Within r2SCAN+U, Ni2CoO3 in P63/mmc is found to have a shear modulus of 90 GPa and a Young's modulus of 237 GPa.
Within r²SCAN, TaMn in P4/nmm is found to have a shear modulus of 63 GPa and a Young's modulus of 164 GPa.
Within r²SCAN, Ti3RuC in P4/mmm is found to have a shear modulus of 110 GPa and a Young's modulus of 280 GPa.
When WS2 (P63/mmc) is measured, the Young's modulus is 302.4 GPa (monolayer). Within r2SCAN+rVV10, 2H-WS2 in P63/mmc is found to have a shear modulus of 43 GPa and a Young's modulus of 105 GPa.
Sc2CBr2 in P-3m1 was studied in r²SCAN, where its shear modulus equals 21 GPa and its Young's modulus equals 52 GPa.
Experiment gives Y2O3 (Ia-3) a Young's modulus of 174 GPa (ceramic). Experiment gives Y2O3 (cubic, Ia-3) a shear modulus of 66.3 GPa. Within r²SCAN, yttrium oxide (Y2O3) in P6_3/mmc is found to have a shear modulus of 60 GPa and a Young's modulus of 157 GPa.
Within r²SCAN, Ni5Mn4Al6Ge3O24 in Cm is found to have a shear modulus of 78 GPa and a Young's modulus of 206 GPa.
Within r²SCAN, chromium dihydride (CrH2) in I4/mmm is found to have a shear modulus of 63 GPa and a Young's modulus of 155 GPa.
Ba3Pb2(BO3)3Cl in C222_1 was studied in r²SCAN, where its shear modulus equals 24 GPa and its Young's modulus equals 64 GPa.
Sc16ZnGa7Al8 in Fm-3m was studied in r²SCAN, where its shear modulus equals 39 GPa and its Young's modulus equals 101 GPa.
orthorhombic vanadium(III) phosphate in Cmcm was studied in r2SCAN+U, where its shear modulus equals 69 GPa and its Young's modulus equals 173 GPa.
Within r²SCAN, Zr4MnSi in P4/mcc is found to have a shear modulus of 44 GPa and a Young's modulus of 115 GPa.
CaHg3As6O18Br2 in P1 was studied in r2SCAN+rVV10, where its shear modulus equals 30 GPa and its Young's modulus equals 75 GPa.
Cr3GeC in Cmcm was studied in r²SCAN, where its shear modulus equals 95 GPa and its Young's modulus equals 232 GPa.
Within r²SCAN, Ba3Hf2O7 in I4/mmm is found to have a shear modulus of 75 GPa and a Young's modulus of 189 GPa.
Within r²SCAN, CaLa2MoO6 in P2_1/c is found to have a shear modulus of 56 GPa and a Young's modulus of 150 GPa.
Within r²SCAN, Ti3MnFe4Co4AlSi3 in P4/mmm is found to have a shear modulus of 138 GPa and a Young's modulus of 344 GPa.
Be3SiB2 in I-42d was studied in r²SCAN, where its shear modulus equals 195 GPa and its Young's modulus equals 419 GPa.
Within r²SCAN, MgCuAs in Pnma is found to have a shear modulus of 43 GPa and a Young's modulus of 112 GPa.
Within PBEsol, Heusler Fe2TiAl is found to have a shear modulus of 115 GPa and a Young's modulus of 290 GPa.
Within PBEsol, CaY5Ni2N6 in P4mm is found to have a shear modulus of 91 GPa and a Young's modulus of 228 GPa.
Ag2FeGaTe4 in P-4m2 was studied in r2SCAN+rVV10, where its shear modulus equals 12 GPa and its Young's modulus equals 35 GPa.
Within r2SCAN+rVV10, AgSbSe in Pnma is found to have a shear modulus of 8 GPa and a Young's modulus of 24 GPa.
VPdSb2 in P-3m1 was studied in r2SCAN+rVV10, where its shear modulus equals 36 GPa and its Young's modulus equals 97 GPa.